formula  system  functional  remark  result
wurtzite-structure AlN containing 16.7 at.% beryllium and 16.7 at.% zirconium relative to total cations  zero stress, one Al₃₂Be₈Zr₈N₄₈ special quasirandom structure (SQS), single-domain  PBEsol  not checked against measurements  stiffness tensor element c11 292 GPa; stiffness tensor element c12 139 GPa; stiffness tensor element c13 128 GPa; stiffness tensor element c33 248 GPa; stiffness tensor element c44 98 GPa
polar orthorhombic (Pca21) Hf0.5Zr0.5O2 with Sb on 6.25% of the cation sites and compensating vacancies on 1.56% of the O sites  stress-free, one quasi-random Hf15Zr15Sb2O63 cell, single domain, axis 1 the long one and 3 along the polarization as counted from fluorite  HSE06  not checked against measurements  stiffness tensor element c11 336 GPa; stiffness tensor element c22 371 GPa; stiffness tensor element c33 371 GPa; stiffness tensor element c23 119 GPa; stiffness tensor element c13 98 GPa; stiffness tensor element c12 130 GPa
wurtzite-structure AlN containing 8.33 at.% zinc and 8.33 at.% titanium relative to total cations  (0001) film, -2% biaxial strain, one Al₄₀Zn₄Ti₄N₄₈ SQS, single-domain  r2SCAN  not checked against measurements  stiffness tensor element c11 404 GPa; stiffness tensor element c12 168 GPa; stiffness tensor element c13 119 GPa; stiffness tensor element c33 387 GPa; stiffness tensor element c44 101 GPa
wurtzite AlN with B on 8.33% of the cation sites  (0001) film at -2% biaxial strain, one quasi-random Al44B4N48 cell, single domain  r2SCAN  not checked against measurements  stiffness tensor element c11 467 GPa; stiffness tensor element c12 174 GPa; stiffness tensor element c13 114 GPa; stiffness tensor element c33 445 GPa; stiffness tensor element c44 121 GPa
wurtzite Al0.83Sc0.17N with compensating vacancies on 2.08% of the cation sites and compensating vacancies on 2.08% of the N sites  stress-free, one quasi-random Al39Sc8N47 cell, single domain  r2SCAN+rVV10  -  stiffness tensor element c11 326 GPa; stiffness tensor element c12 141 GPa; stiffness tensor element c13 113 GPa; stiffness tensor element c33 248 GPa; stiffness tensor element c44 101 GPa
wurtzite Al0.75Sc0.25N with Mg on 4.17% of the cation sites and O on 4.17% of the anion sites  stress-free, one quasi-random Al34Sc12Mg2N46O2 cell, single domain  r2SCAN  not checked against measurements  stiffness tensor element c11 320 GPa; stiffness tensor element c12 143 GPa; stiffness tensor element c13 126 GPa; stiffness tensor element c33 238 GPa; stiffness tensor element c44 103 GPa
polar orthorhombic (Pca21) HfO2 with Al on 12.5% of the cation sites and compensating vacancies on 3.12% of the O sites  (001) film at -2% biaxial strain, one quasi-random Hf28Al4O62 cell, single domain, axis 1 the long one and 3 along the polarization as counted from fluorite  r2SCAN  not checked against measurements; a more distorted form of the stress-free polar phase is lower  stiffness tensor element c11 325 GPa; stiffness tensor element c22 385 GPa; stiffness tensor element c33 386 GPa; stiffness tensor element c23 131 GPa; stiffness tensor element c13 78 GPa; stiffness tensor element c12 147 GPa
wurtzite Zn0.67Mg0.33O with Zr on 2.08% of the cation sites and compensating vacancies on 2.08% of the cation sites  stress-free, one quasi-random Zn30Mg16ZrO48 cell, single domain  HSE06  not checked against measurements  stiffness tensor element c11 198 GPa; stiffness tensor element c12 111 GPa; stiffness tensor element c13 95 GPa; stiffness tensor element c33 155 GPa; stiffness tensor element c44 47 GPa
wurtzite-type Zn₀.₆₇Mg₀.₃₃O containing Al at 12.5% of cation sites and charge-balancing cation vacancies at 6.25% of cation sites  zero stress, one Zn₂₃Mg₁₆Al₆O₄₈ special quasirandom structure (SQS), single-domain  PBEsol  not checked against measurements  stiffness tensor element c11 179 GPa; stiffness tensor element c12 100 GPa; stiffness tensor element c13 86 GPa; stiffness tensor element c33 150 GPa; stiffness tensor element c44 41 GPa
polar orthorhombic Hf₀.₅Zr₀.₅O₂ (space group 29) with cation-site Ga at 12.5% and compensating O vacancies on 3.12% of the O sublattice  one Hf₁₄Zr₁₄Ga₄O₆₂ quasi-random supercell as a single-domain (001) film, equibiaxial strain of -2%, Voigt axes set with 1 on the long axis and 3 on the polarization vector counted from the fluorite structure  r2SCAN+rVV10  not checked against measurements  stiffness tensor element c11 377 GPa; stiffness tensor element c22 371 GPa; stiffness tensor element c33 391 GPa; stiffness tensor element c23 141 GPa; stiffness tensor element c13 108 GPa; stiffness tensor element c12 163 GPa
wurtzite-structure Al₀.₆₇Sc₀.₃₃N with 16.7% of its cation sites occupied by B  zero stress, one Al₂₄Sc₁₆B₈N₄₈ special quasirandom structure (SQS), single-domain  HSE06  not checked against measurements  stiffness tensor element c11 295 GPa; stiffness tensor element c12 152 GPa; stiffness tensor element c13 125 GPa; stiffness tensor element c33 205 GPa; stiffness tensor element c44 100 GPa
polar orthorhombic ZrO₂ (space group 29) with cation-site Lu at 18.8% and compensating O vacancies on 4.69% of the O sublattice  σ = 0, Zr₂₆Lu₆O₆₁ SQS (one configuration), monodomain, direction 1 = longest axis, direction 3 = +P defined from the fluorite structure  r2SCAN  not checked against measurements; the polar phase is strongly distorted  stiffness tensor element c11 307 GPa; stiffness tensor element c22 387 GPa; stiffness tensor element c33 367 GPa; stiffness tensor element c23 127 GPa; stiffness tensor element c13 83 GPa; stiffness tensor element c12 124 GPa
wurtzite AlN with a La cation site fraction of 25% and every dopant column along c fully occupied  no external stress, supercell composition Al₃₆La₁₂N₄₈, one polar domain  HSE06  not checked against measurements  stiffness tensor element c11 248 GPa; stiffness tensor element c12 121 GPa; stiffness tensor element c13 80 GPa; stiffness tensor element c33 317 GPa; stiffness tensor element c44 74 GPa
wurtzite-structure AlN with 33.3% of its cation sites occupied by Lu  (0001) film, -2% biaxial strain, one Al₃₂Lu₁₆N₄₈ SQS, single-domain  r2SCAN  not checked against measurements  stiffness tensor element c11 298 GPa; stiffness tensor element c12 148 GPa; stiffness tensor element c13 130 GPa; stiffness tensor element c33 270 GPa; stiffness tensor element c44 74 GPa
wurtzite-structure AlN containing 8.33 at.% calcium and 8.33 at.% silicon relative to total cations  (0001) film, -3% biaxial strain, one Al₄₀Ca₄Si₄N₄₈ SQS, single-domain  r2SCAN  not checked against measurements  stiffness tensor element c11 403 GPa; stiffness tensor element c12 168 GPa; stiffness tensor element c13 114 GPa; stiffness tensor element c33 405 GPa; stiffness tensor element c44 90 GPa
polar orthorhombic (Pca21) ZrO2 with Gd on 6.25% of the cation sites, Ge on 3.12% of the cation sites and compensating vacancies on 1.56% of the O sites  stress-free, one quasi-random Zr29Gd2GeO63 cell, single domain, axis 1 the long one and 3 along the polarization as counted from fluorite  r2SCAN+rVV10  not checked against measurements  stiffness tensor element c11 324 GPa; stiffness tensor element c22 377 GPa; stiffness tensor element c33 377 GPa; stiffness tensor element c23 129 GPa; stiffness tensor element c13 110 GPa; stiffness tensor element c12 135 GPa